First-principles data

Formula; Symmetry; Case; Theory; E_surf [J/m2]
anatase HfO2; I41/amd; (100) surface, 6.0 Å film; MACE-MPA-0 (machine-learned potential); 1.02